Calculated properties

perovskite CaTiO₃ supercell of 8 formula units with 1 Ti replaced by Sc and 1 H added interstitially, lowest-energy config. found, stress = 0, SG P1, pseudocubic a ≤ b ≤ c by PBEsol on r²SCAN+rVV10 geometries (remark: not checked against measurements) → mean Z*aa(Ca) 2.40 e, mean Ca BEC along b 2.43 e, site-averaged BEC of Ca along c 2.48 e, mean Z*aa(Ti) 6.59 e, mean Ti BEC along b 6.20 e, site-averaged BEC of Ti along c 6.19 e